Task: estimate the GGA-PBEsol result for rhombohedral Ir₃Sn₄ [R3̄m, no. 166].
Answer: density of states N(E) averaged over approximately EF ± 0.2 eV 0.415 states/eV per atom

Measurements on CaO (Fm-3m) find a longitudinal speed of sound of 7.933 km/s (rock salt, 273 K, Hill average of single-crystal constants, ultrasonic pulse), a transverse speed of sound of 4.928 km/s (rock salt, 298 K, Hill average of single-crystal constants, pulse ultrasonics) and a Debye temperature of 671 K (300 K, from elastic constants).
Q: What does PET-OMat-S (machine-learned potential) give for rock-salt calcium oxide?
A: The polycrystalline longitudinal elastic wave velocity vl is 7.883 km/s, the transverse sound velocity vt of the polycrystalline aggregate is 4.687 km/s and the θD^el is 638.5 K.

Q: What does MACE-MPA-0 (machine-learned potential) give for rhombohedral Ta₃Nb₄C₂N₅ [R3m, no. 160] (at 4 GPa)?
A: The cell volume per atom is 11.0 Å3/atom.

Q: What does DFT-LDA give for trigonal Sr₂AgHgBi₂ [P3m1, no. 156] (-0.75% biaxial strain in the (0001) plane)?
A: The calculated electronic band gap is 0.00 eV.

Q: What does PBEsol+DMFT give for tetragonal Fe₅GaPb₂ [I4/mmm, no. 139]?
A: The long-time d-shell moment in the paramagnet (maximum over sites) is 2.229 Bohr magnetons and the maximum short-time (τ = 0) d-shell moment is 2.534 Bohr magnetons.

Q: What does AM05 give for tetragonal YCu₄Al₂ [I4/mmm, no. 139] (-3.6% biaxial strain in the (001) plane)?
A: The density of states N(E) averaged over approximately EF ± 0.2 eV is 0.377 states/eV per atom.

Q: What does r²SCAN give for tetragonal Ta₈Pt [I4/mmm, no. 139]?
A: The lattice parameter a is 9.682 Å, the lattice parameter c is 3.392 Å, the ρ_calc is 17.16 g/cm^3 and the ⟨dNN⟩ is 2.838 Å.

Task: estimate the MACE-MPA-0 (machine-learned potential) result for Sc4AsSb2Bi [P2/m].
Answer: cell volume per atom 24.7 Å3/atom

Q: What does MACE-MPA-0 (machine-learned potential) give for tetragonal ZrNbFe₂Ir₂Ga₂ [P4̄m2, no. 115]?
A: The cell volume per atom is 14.9 Å3/atom.

Task: estimate the PET-OMAD-S+D3(BJ) (machine-learned potential) result for trigonal aluminum monosulfide (AlS) [P3̄m1, no. 164].
Answer: cell volume per atom 20.3 Å3/atom

Q: What does PET-OMat-S (machine-learned potential) give for tetragonal Fe₄CoPdNi₂ [I4/mmm, no. 139]?
A: The bulk modulus B0 is 149 GPa.

Task: estimate the r²SCAN result for rhombohedral Sc₄IrAg₂Zn [R3̄m, no. 166] (at 8 GPa).
Answer: lattice parameter a 4.621 Å, lattice parameter c 22.65 Å, ρ_calc 7.770 g/cm^3, ⟨dNN⟩ 2.779 Å, minimum distance from Sc to its nearest neighbors 2.736 Å and distance from Sc to its farthest first-shell neighbor 3.258 Å

Task: estimate the HSE result for CuAg5As2S8 [C2].
Answer: lattice parameter a 8.103 Å, b-axis length 10.77 Å, lattice parameter c 8.117 Å, ρ_calc 4.734 g/cm^3, ⟨dNN⟩ 2.311 Å and conventional unit cell angle β 90.06 degrees

Task: estimate the Tersoff (force field) result for SiGe3 [P3m1] (+3% biaxial strain in the (0001) plane).
Answer: total energy per atom referenced to zero strain 22.38 meV/atom and mean biaxial stress (tension positive) 5.187 GPa

Q: What does r²SCAN give for Hf2CoNi3Si4 [Cm] (+1.5% shear strain between [001] and [010])?
A: The density of states N(E) averaged over approximately EF ± 0.2 eV is 0.637 states/eV per atom, the total energy per atom referenced to zero strain is 0.734 meV/atom and the tangential stress is 1.196 GPa.

Q: What does GGA-PBEsol give for cubic lithium arsenate (Li₃AsO₄) [P4̄3n, no. 218]?
A: The strong optical absorption onset E_onset at 10 μm⁻¹ is 4.736 eV, the optical reflectivity at a wavelength of 589 nm is 8.976 %, the real refractive index (589 nm) is 1.855, the optical extinction coefficient at a wavelength of 589 nm is 0.000, the real refractive index (193 nm) is 1.953 and the optical extinction coefficient at a wavelength of 193 nm is 0.771.

Task: estimate the GGA-PBEsol result for rhombohedral MgHg₂Zn₂Te₅ [R3m, no. 160].
Answer: calculated electronic band gap 0.17 eV

Task: estimate the r²SCAN result for Ti5Co6Ni [Immm] (at 1.5 GPa).
Answer: calculated electronic band gap 0.00 eV

Task: estimate the HSE result for tetragonal MgMnSTe [P4/mmm, no. 123] (remark: not the ground state).
Answer: calculated electronic band gap 0.00 eV

Task: estimate the G0W0+BSE result for InBN2 [P3m1] (on the lattice of GaBN2).
Answer: BSE refractive index at 589 nm 2.535

Task: estimate the SevenNet-0 (machine-learned potential) result for rhombohedral CdSnSe [R3m, no. 160] (remark: doubtful: it relaxed to a cell whose proportions differ from the given one's by over 8%; without LO-TO splitting).
Answer: highest Γ-point phonon frequency 209 cm-1

Task: estimate the r²SCAN result for NiPtIr12 [P-1].
Answer: cell volume per atom 14.1 Å3/atom

Task: estimate the HSE result for monoclinic YSO [Cm, no. 8].
Answer: calculated direct band gap 3.654 eV

Q: What does GGA-PBEsol give for rhombohedral Cd₆HgTe₇ [R3m, no. 160] (remark: doubtful: the gap is so narrow that the bands may be inverted)?
A: The effective mass of electrons is 0.03 m₀.